DFT results

Q: What does HSE06 on r²SCAN geometries give for a Zn atom (bonded to 4 O; 3.54 Å from the defect) at an O vacancy (charge 0; the missing O was bonded to 1 In and 2 Ga; nearest metals Ga at 1.5 Å, In at 1.9 Å, Ga at 2.7 Å, Zn at 3.2 Å and Zn at 3.3 Å) in low-density a-InGaZnO4 (ρ = 4.75 g/cm³) (remark: such values missed their lab check; a learned potential made the glass)?
A: The C_Q(⁶⁷Zn) is 46.6 MHz.